At the PBEsol level, Na4Pt3 (P4/mmm) shows an energy of formation of 0.23 eV/atom.

According to r2SCAN+rVV10, PbZnF6 (No. 148) has an energy of formation of -2.32 eV/atom.

At the r²SCAN level, TlScO2 (No. 166) shows an energy of formation of -2.55 eV/atom.

According to r²SCAN, CdSiSe2S (P42/mnm) has an energy of formation of -0.67 eV/atom.

According to HSE06, CsAl2OF5 (I41md) has an energy of formation of -3.42 eV/atom.

According to r²SCAN, CsMoReO7 (No. 146) has an energy of formation of -1.96 eV/atom.

At the r²SCAN level, LiMoBeB3 (P3m1) shows an energy of formation of -0.17 eV/atom.

According to r²SCAN, zinc-blende sodium chloride has an energy of formation of -1.99 eV/atom. When NaCl (phase not stated) is measured, the formation enthalpy is -411.2 kJ/mol, or -2.131 eV/atom (standard enthalpy).

At the r²SCAN level, RuO2 (Pa-3) shows an energy of formation of -1.12 eV/atom. As measured, RuO2 (P42/mnm) has a formation enthalpy of -305 kJ/mol.

At the r2SCAN+rVV10 level, CdInCl3 (No. 160) shows an energy of formation of -1.22 eV/atom.

At the r²SCAN level, RbIr2As2 (No. 139) shows an energy of formation of -0.55 eV/atom.

According to r2SCAN+rVV10, Ti2Ga3 (No. 83) has an energy of formation of -0.53 eV/atom.

At the r2SCAN+rVV10 level, SrLaSn2As (No. 11) shows an energy of formation of -1.07 eV/atom.

According to r²SCAN, LaAsO4 (I41/a) has an energy of formation of -2.60 eV/atom. When LaAsO4 (P21/c) is measured, the formation enthalpy is -1556.9 kJ/mol (298 K).

At the r2SCAN+rVV10 level, K2Na2ZnSb2 (No. 166) shows an energy of formation of -0.47 eV/atom.

At the r2SCAN+rVV10 level, AuI2Br (No. 92) shows an energy of formation of -0.08 eV/atom.